Computed values

Q: What does r2SCAN give for Mn8Mo3Hf (P3m1)?
A: The D(EF) is 0.69 per eV per atom.

Q: What does r2SCAN give for ZnCu3Ti8 (P4/mmm)?
A: The D(EF) is 0.51 per eV per atom.

Q: What does r2SCAN give for NpMg2Li3O6 (C2/m)?
A: The heat of formation is -2.74 eV/atom.

Task: estimate the r2SCAN result for CaZn5 (P6/mmm).
Answer: average partial charge on calcium by Bader partitioning 1.37 e and average partial charge on zinc by Bader partitioning -0.27 e

Task: estimate the r2SCAN result for Ga2Sr3Ge4 (C2/m).
Answer: interband imaginary permittivity ε″ at 0.5 eV 26, interband imaginary permittivity ε″ at 0.75 eV 13, interband imaginary permittivity ε″ at 1 eV 8.3, interband imaginary permittivity ε″ at 1.25 eV 7.3, interband imaginary permittivity ε″ at 1.5 eV 7.9 and interband imaginary permittivity ε″ at 2 eV 11

Q: What does r2SCAN give for Fe11WLa (Imm2)?
A: The average QTAIM atomic volume of La is 19.6 Å3, the average QTAIM atomic volume of W is 16.9 Å3 and the average QTAIM atomic volume of Fe is 13.0 Å3.

Task: estimate the r2SCAN result for Sr2Mg3Zn4 (Cmce).
Answer: bare intraband plasma frequency ħω_p 3.69 eV, smallest eigenvalue of the unscreened plasma frequency tensor 3.39 eV, lowest-energy plasmon 10.80 eV, plasmonic figure of merit −ε′/ε″ at 633 nm 1.2, total solar absorptance of an opaque surface 26 % and fraction of daylight transmitted by a 10-nm-thick film 31 %

Q: What does r2SCAN give for Na3AuO2 (Ibam)?
A: The computed minimum direct band gap is 1.90 eV and the computed band gap with SOC is 1.68 eV.

Q: What does r2SCAN give for Os2LaSi2 (I4/mmm)?
A: The La 5d partial density of states at the Fermi level per eV per La atom is 0.46, the La 4f partial density of states at the Fermi level per eV per La atom is 0.067, the Os 5d partial density of states at the Fermi level per eV per Os atom is 0.49 and the Si 3p partial density of states at the Fermi level per eV per Si atom is 0.17.

Q: What does r2SCAN+rVV10 give for InRb3Sb2 (Ibam)?
A: The conduction-band density-of-states effective mass is 0.16 m_e, the CB effective density of states at 300 K is 1.6e+18 cm⁻³, the energy difference between the first and second conduction bands is 0.54 eV, the hole effective mass is 1.8 m_e, the valence band DOS mass is 2.8 m_e and the effective density of states at the valence band edge at 300 K is 1.2e+20 cm⁻³.

Task: estimate the HSE06 result for Ag2LaF6 (C2/m).
Answer: computed Eg (one spin channel) 4.77 eV

Q: What does r2SCAN give for Mg4RhCu3 (P4/mmm)?
A: The free-carrier plasma frequency is 6.33 eV, the RMS Fermi velocity is 7.79 ×10⁵ m/s, the ρ0λ product is 10.0 ×10⁻¹⁶ Ω m², the minimum plasma frequency is 5.88 eV, the largest intraband plasma frequency is 6.55 eV and the product of resistivity and electron mean free path along the most favourable axis is 9.55 ×10⁻¹⁶ Ω m².

Q: What does r2SCAN+rVV10 give for SbSe2 (P-3m1)?
A: The volume-normalized absorption cross section of a small nanosphere in water (400–700 nm) is 5.8 μm²/μm³ and the volume-normalized absorption cross section of a small nanosphere in water (700–1350 nm) is 6.5 μm²/μm³.

Q: What does r2SCAN+rVV10 give for SnAg2TlCl8 (P-1)?
A: The D(EF) is 0.20 per eV per atom.

Task: estimate the r2SCAN+rVV10 result for RuPbF7 (P-1).
Answer: first-neighbor distance r(Ru–F) 1.86 Å and first-neighbor distance r(Pb–F) 2.29 Å

Task: estimate the r2SCAN result for Y2CuZn2 (C2/m) (remark: metallic, and in good metals electrons carry most of the heat).
Answer: bulk-to-shear modulus ratio 2.73, speed of sound (longitudinal) 4.22 km/s, shear sound velocity 2.09 km/s, average sound speed v_avg 2.35 km/s, θ_Debye 255 K and κ_min 0.62 W/mK

Task: estimate the r2SCAN result for NiHfGe (Pnma).
Answer: volume 15.1 A^3/atom

Task: estimate the r2SCAN+rVV10 result for C4H6N4O2 (Cmcm).
Answer: first-neighbor distance r(H–N) 1.03 Å, first-neighbor distance r(C–H) 1.09 Å and first-neighbor distance r(C–O) 1.25 Å

Q: What does r2SCAN give for Sr3IrGa (Pmmn)?
A: The average QTAIM atomic volume of Sr is 23.6 Å3, the average QTAIM atomic volume of Ir is 44.7 Å3 and the average QTAIM atomic volume of Ga is 42.7 Å3.

Task: estimate the r2SCAN+U+rVV10 result for V2FrCl8 (C2/m).
Answer: net magnetization 0.27 μ_B/atom

Q: What does r2SCAN give for LaMgCu4Al2 (R-3m)?
A: The volume is 17.2 A^3/atom.

Task: estimate the r2SCAN result for La3Rh4As4 (Immm).
Answer: D(EF) 0.36 per eV per atom

Task: estimate the HSE06 result for C8H8Cl2N4Zn (Ccce).
Answer: computed bandgap 3.60 eV

Task: estimate the r2SCAN result for Mg3Rh2Au (Cmmm).
Answer: average partial charge on magnesium by Bader partitioning 1.59 e, average partial charge on rhodium by Bader partitioning -1.63 e and average partial charge on gold by Bader partitioning -1.52 e